DFT results

compound, symmetry, theory, net magnetic moment μ [μB per atom]
TiWCo4, F-43m, PBEsol, 0.21
Ba2CuWO6, I4/mmm, PBE, 0.10